Computed values

At the r²SCAN level, Ca₂LaRuC₄ (space group C2/m) shows a Vzz at the Ca nucleus of -2.40 ×10²¹ V/m², an asymmetry parameter of the electric field gradient at Ca of 0.48, an unsigned quadrupole coupling constant (QCC) of Ca of 2.36 MHz, a position of the highest-frequency peak in the calcium NQR spectrum of 0.494 MHz, a Vzz at the La nucleus of 25.4 ×10²¹ V/m² and an asymmetry parameter of the electric field gradient at La of 0.62.
According to r2SCAN+U, NbVO₄ (space group P2₁/c) has a Vzz at the Nb nucleus of -4.38 ×10²¹ V/m², an asymmetry parameter of the electric field gradient at Nb of 0.40, an unsigned quadrupole coupling constant (QCC) of Nb of 33.9 MHz, a position of the highest-frequency peak in the niobium NQR spectrum of 5.58 MHz, a Vzz at the V nucleus of -6.35 ×10²¹ V/m² and an asymmetry parameter of the electric field gradient at V of 0.96.
According to r²SCAN, Sc₂PtAg (space group P4/mmm) has a Vzz at the Sc nucleus of 1.35 ×10²¹ V/m², an asymmetry parameter of the electric field gradient at Sc of 0.73, an unsigned quadrupole coupling constant (QCC) of Sc of 7.20 MHz, a position of the highest-frequency peak in the scandium NQR spectrum of 1.45 MHz, a Vzz at the Ag nucleus of -1.97 ×10²¹ V/m² and an asymmetry parameter of the electric field gradient at Ag of 0.00.
According to r2SCAN+U, Rb3K3PuI8 (space group R-3m) has a Vzz at the Rb nucleus of -1.32 ×10²¹ V/m², an asymmetry parameter of the electric field gradient at Rb of 0.75, an unsigned quadrupole coupling constant (QCC) of Rb of 4.25 MHz, a position of the highest-frequency peak in the rubidium NQR spectrum of 2.32 MHz, a Vzz at the K nucleus of 0.44 ×10²¹ V/m² and an asymmetry parameter of the electric field gradient at K of 0.54.
According to r²SCAN, BiCuMgS₃ (space group P2₁/m) has a Vzz at the Bi nucleus of 9.90 ×10²¹ V/m², an asymmetry parameter of the electric field gradient at Bi of 0.99, an unsigned quadrupole coupling constant (QCC) of Bi of 101 MHz, a position of the highest-frequency peak in the bismuth NQR spectrum of 15.4 MHz, a Vzz at the Cu nucleus of 5.67 ×10²¹ V/m² and an asymmetry parameter of the electric field gradient at Cu of 0.36.
At the r2SCAN+rVV10 level, C₂H₇B₇ClIP₂ (space group P2₁/c) shows a Vzz at the I nucleus of 73.1 ×10²¹ V/m², an asymmetry parameter of the electric field gradient at I of 0.04, an unsigned quadrupole coupling constant (QCC) of I of 1216 MHz, a position of the highest-frequency peak in the iodine NQR spectrum of 365 MHz, a Vzz at the Cl nucleus of 24.3 ×10²¹ V/m² and an asymmetry parameter of the electric field gradient at Cl of 0.06.
According to r²SCAN, Ba6Ir2Au (space group P-31m) has a Vzz at the Ba nucleus of 5.72 ×10²¹ V/m², an asymmetry parameter of the electric field gradient at Ba of 0.92, an unsigned quadrupole coupling constant (QCC) of Ba of 32.7 MHz and a position of the highest-frequency peak in the barium NQR spectrum of 18.5 MHz.
According to r2SCAN+rVV10, HfSeS (space group P3m1) has a Vzz at the S nucleus of -0.24 ×10²¹ V/m², an asymmetry parameter of the electric field gradient at S of 0.00, an unsigned quadrupole coupling constant (QCC) of S of 0.406 MHz and a position of the highest-frequency peak in the sulfur NQR spectrum of 0.203 MHz.
According to r2SCAN+U, Ba₂CuSn₂F₁₄ (space group C2/c) has a Vzz at the Ba nucleus of -7.24 ×10²¹ V/m², an asymmetry parameter of the electric field gradient at Ba of 0.80, an unsigned quadrupole coupling constant (QCC) of Ba of 41.3 MHz, a position of the highest-frequency peak in the barium NQR spectrum of 22.8 MHz, a Vzz at the Cu nucleus of 15.1 ×10²¹ V/m² and an asymmetry parameter of the electric field gradient at Cu of 0.97.
According to r²SCAN, marcasite-type NiSe2 (space group Pnnm) has a Vzz at the Ni nucleus of 1.58 ×10²¹ V/m², an asymmetry parameter of the electric field gradient at Ni of 0.39, an unsigned quadrupole coupling constant (QCC) of Ni of 6.18 MHz, a position of the highest-frequency peak in the nickel NQR spectrum of 3.17 MHz, a Vzz at the Se nucleus of 41.7 ×10²¹ V/m² and an asymmetry parameter of the electric field gradient at Se of 0.14.
At the r²SCAN level, Y₂Cu₂In₃ (space group C2/m) shows a Vzz at the Y nucleus of 1.88 ×10²¹ V/m², an asymmetry parameter of the electric field gradient at Y of 0.38, a Vzz at the Cu nucleus of 2.19 ×10²¹ V/m², an asymmetry parameter of the electric field gradient at Cu of 0.78, an unsigned quadrupole coupling constant (QCC) of Cu of 11.7 MHz and a position of the highest-frequency peak in the copper NQR spectrum of 6.39 MHz.
According to r²SCAN, ZrCuGaGe (space group P4/nmm) has a Vzz at the Zr nucleus of 1.42 ×10²¹ V/m², an asymmetry parameter of the electric field gradient at Zr of 0.00, an unsigned quadrupole coupling constant (QCC) of Zr of 6.04 MHz, a position of the highest-frequency peak in the zirconium NQR spectrum of 1.81 MHz, a Vzz at the Cu nucleus of 0.00 ×10²¹ V/m² and a Vzz at the Ga nucleus of -3.59 ×10²¹ V/m².
At the r²SCAN level, AgAu₄Zn₂ (space group I4/mmm) shows a Vzz at the Ag nucleus of -6.19 ×10²¹ V/m², an asymmetry parameter of the electric field gradient at Ag of 0.00, a Vzz at the Zn nucleus of 4.06 ×10²¹ V/m², an asymmetry parameter of the electric field gradient at Zn of 0.17, an unsigned quadrupole coupling constant (QCC) of Zn of 12.0 MHz and a position of the highest-frequency peak in the zinc NQR spectrum of 3.57 MHz.
According to r²SCAN, CaSn(SO₄)₃ (space group R3c) has a Vzz at the S nucleus of -4.15 ×10²¹ V/m², an asymmetry parameter of the electric field gradient at S of 0.40, an unsigned quadrupole coupling constant (QCC) of S of 6.97 MHz and a position of the highest-frequency peak in the sulfur NQR spectrum of 3.58 MHz.
According to r2SCAN+rVV10, RbCl₅ (space group Cm) has a Vzz at the Rb nucleus of 1.37 ×10²¹ V/m², an asymmetry parameter of the electric field gradient at Rb of 0.02, an unsigned quadrupole coupling constant (QCC) of Rb of 4.42 MHz and a position of the highest-frequency peak in the rubidium NQR spectrum of 2.21 MHz.
At the r²SCAN level, RaAg₂SiS₄ (space group I222) shows a Vzz at the S nucleus of 9.42 ×10²¹ V/m², an asymmetry parameter of the electric field gradient at S of 0.91, an unsigned quadrupole coupling constant (QCC) of S of 15.8 MHz and a position of the highest-frequency peak in the sulfur NQR spectrum of 8.93 MHz.
According to r2SCAN+U+rVV10, BaMnCl₅ (space group Cc) has a Vzz at the Ba nucleus of 4.00 ×10²¹ V/m², an asymmetry parameter of the electric field gradient at Ba of 0.15, an unsigned quadrupole coupling constant (QCC) of Ba of 22.8 MHz, a position of the highest-frequency peak in the barium NQR spectrum of 11.5 MHz, a Vzz at the Mn nucleus of 1.18 ×10²¹ V/m² and an asymmetry parameter of the electric field gradient at Mn of 0.74.
According to r2SCAN+rVV10, Ba₄As₂P (space group I4̄2d) has a Vzz at the Ba nucleus of -6.85 ×10²¹ V/m², an asymmetry parameter of the electric field gradient at Ba of 0.17, an unsigned quadrupole coupling constant (QCC) of Ba of 39.1 MHz, a position of the highest-frequency peak in the barium NQR spectrum of 19.7 MHz, a Vzz at the As nucleus of -1.98 ×10²¹ V/m² and an asymmetry parameter of the electric field gradient at As of 0.18.
At the r²SCAN level, AgZnPO₄ (space group P2₁/c) shows a Vzz at the P nucleus of -0.45 ×10²¹ V/m² and an asymmetry parameter of the electric field gradient at P of 0.35.
According to r²SCAN, MgAu5Zn6 (space group Immm) has a Vzz at the Mg nucleus of 0.99 ×10²¹ V/m², an asymmetry parameter of the electric field gradient at Mg of 0.42, an unsigned quadrupole coupling constant (QCC) of Mg of 4.75 MHz and a position of the highest-frequency peak in the magnesium NQR spectrum of 1.38 MHz.
At the r²SCAN level, Hf2TaNbGe2 (space group Immm) shows a Vzz at the Ge nucleus of -1.62 ×10²¹ V/m², an asymmetry parameter of the electric field gradient at Ge of 0.46, an unsigned quadrupole coupling constant (QCC) of Ge of 7.69 MHz and a position of the highest-frequency peak in the germanium NQR spectrum of 1.26 MHz.
According to r²SCAN, ScZrGa₂ (space group Amm2) has a Vzz at the Sc nucleus of -0.95 ×10²¹ V/m², an asymmetry parameter of the electric field gradient at Sc of 0.86, an unsigned quadrupole coupling constant (QCC) of Sc of 5.04 MHz, a position of the highest-frequency peak in the scandium NQR spectrum of 0.995 MHz, a Vzz at the Zr nucleus of 1.65 ×10²¹ V/m² and an asymmetry parameter of the electric field gradient at Zr of 0.26.
According to r²SCAN, KCdZn2(BO3)2F (space group P-31c) has a Vzz at the F nucleus of 8.62 ×10²¹ V/m² and an asymmetry parameter of the electric field gradient at F of 0.00.
According to r²SCAN, LaAcPa₂O₈ (space group I4̄m2) has a Vzz at the O nucleus of 1.89 ×10²¹ V/m², an asymmetry parameter of the electric field gradient at O of 0.55, an unsigned quadrupole coupling constant (QCC) of O of 1.17 MHz and a position of the highest-frequency peak in the oxygen NQR spectrum of 0.333 MHz.